Computed values

Hf26.1Lu5.6Al3.1O65.2 glass; r²SCAN with HSE06's shift (remark: a learned potential made the glass); theoretical Tauc gap: 5.55 eV; refractive index at 633 nm: 2.056